DFT results

With r²SCAN, we obtain for Cu1 Sn2 Sr1 [Cmcm] a density of states at the Fermi energy of 0.33 per eV per atom.